formula, space group, system, method, remark, result
gaseous RhBr, -, name: rhodium monobromide, PBE0-D3(BJ)//ωB97X-D3(BJ), "not checked against measurements; includes a large, rough spin-orbit shift", first vertical ionization energy 8.69 eV; adiabatic ionization potential 8.65 eV
"dried a-SiO2 with strained, exposed Si sites and 1.4 free OH/nm²", -, "reaction O-H* + Ru(tmm)(CO)3 → O-Ru(CO)3(tmm·H)* (Ru(tmm)(CO)3 = tricarbonyl(trimethylenemethane)ruthenium), 1.45 nm² supercell, gas pressure 10 Pa", transition-state theory on optB88-vdW//r2SCAN+rVV10, "r2SCAN+rVV10 missed its lab check on sticking probabilities; a lower path may exist; one patch of a glass that a learned potential made; the product can fall back, so it assumes a further step that takes 1 s; the saddle covers only part of the step; the saddle may be that of another motion; the slab has a lower form", "log10(r_net / s⁻¹) per site at 150 °C, competing reactions neglected -2.3; log10(r_net / s⁻¹) per site at 250 °C, competing reactions neglected -4.5; log10(r_net / s⁻¹) per site at 350 °C, competing reactions neglected -6.0; log10(r_net / s⁻¹) per site at 450 °C, competing reactions neglected -7.1"
gaseous MeSO3H, -, name: methanesulfonic acid, CCSD(T)//ωB97X-D3(BJ), not checked against measurements, AEA (anion consists of loosely bound fragments) 0.10 eV; VDE of the anion (dissociated into weakly bound fragments) 4.06 eV
monoclinic HfO2, -, "vacancy-Nb pair (V_O–Nb_Hf), O site, CN = 4 (Hf), d_avg = 2.20 Å, M = 2 μB (q = -1), 1 μB (q = -2)", DD-r2SCAN, -, (−1/−2) thermodynamic transition level above the valence band edge 5.98 eV; (−1/−2) thermodynamic transition level below the conduction band edge 0.60 eV
Br on Se's site in free-standing monolayer 1T-HfSe2, -, -, dielectric-dependent range-separated hybrid r2SCAN, "a shallow level, mostly set by the cell's size; depends on the cell's size; such values missed their lab check", (+1/0) thermodynamic transition level above the valence band edge 1.49 eV; (+1/0) thermodynamic transition level below the conduction band edge 0.57 eV; ε(+1/0) − E_vac -5.01 eV
isolated neutral Ge–Cs diatomic system, -, "pair energy minus the sum of the isolated-atom energies, lowest state found", scalar-relativistic LDA, not checked against measurements, interaction energy ΔE_int at 2.2 Å 0.954 eV; interaction energy ΔE_int at 2.4 Å -0.223 eV; interaction energy ΔE_int at 2.6 Å -1.048 eV; interaction energy ΔE_int at 2.8 Å -1.586 eV
gas-phase reaction W(O)HF3 → WOF2 + HF, -, -, ωB97M-V//PBE0-D3(BJ), not checked against measurements, ΔrH(298 K) 181.9 kJ mol⁻¹; ΔG_rxn at 298 K and 1 bar 138 kJ mol⁻¹; ΔG_rxn at 500 K and 1 bar 108 kJ mol⁻¹; ΔG_rxn at 700 K and 1 bar 78 kJ mol⁻¹
GaN, P6_3mc, "Sb_N at the (0001) extrinsic stacking fault, in the q = 0 charge state", HSE06 on r2SCAN geometries, not checked against measurements, "ΔE_seg (site adjacent to the fault plane, nearest position, negative = segregation favored) -0.133 eV; segregation energy at the lowest-energy site near the fault (negative = bound) -0.166 eV"
amorphous Ga2O3, -, "O atom (bonded to 3 Ga at 1.82 to 2.01 Å) (the higher in coupling of 2 such), defect-free, quenched sample 4", r2SCAN with semicore states, such values missed their lab check; a learned potential made the glass, ¹⁷O quadrupole coupling constant (C_Q) 6.31 MHz
gaseous B(OMe), -, name: methoxoboron, binary-encounter-Bethe (BEB) theory on Hartree-Fock orbitals with an ωB97M-V threshold, not checked against measurements, 70 eV total electron ionisation (EI) cross-section 5.91 Å²; 100 eV total electron ionisation (EI) cross-section 5.83 Å²; 200 eV total electron ionisation (EI) cross-section 4.72 Å²; 500 eV total electron ionisation (EI) cross-section 2.82 Å²; 1000 eV total electron ionisation (EI) cross-section 1.72 Å²
wurtzite AlN alloyed with Sc at 33.3% of the cation sites, -, "(0001) growth plane, 0% biaxial strain, one quasi-random Al32Sc16N48 simulation cell, free of domain walls", DFT-PBEsol, not checked against measurements, "piezoelectric modulus d33,f of a laterally clamped film along the surface normal 14.55 pm/V"
"Si–O bond scission in SiF3-OSi(OH)F2, a molecular model of SiO2, via acidic hydrolysis with H3O⁺ in water", -, "associative pathway, 3 additional explicit waters, etchant concentration 1 mol/L", ωB97M-V/C-PCM//B3LYP-D4, "this method missed its lab check; probably too high, as the hydronium must stay beside the bond", "Gibbs free energy of the reactant complex relative to the separated reactants at 25 °C 43.0 kJ mol⁻¹; G(TS1) − G(separated reactants) for Si–O formation at 25 °C 70.9 kJ mol⁻¹; relative Gibbs energy of the intermediate adduct (25 °C, separated reactants taken as zero) 57.3 kJ mol⁻¹; free energy of the second transition state (Si–O bond breaking and 2 hydrogen transfers) with respect to the isolated reactants at 25 °C 99.6 kJ mol⁻¹; Gibbs free energy of the product complex relative to the separated reactants at 25 °C 69.0 kJ mol⁻¹"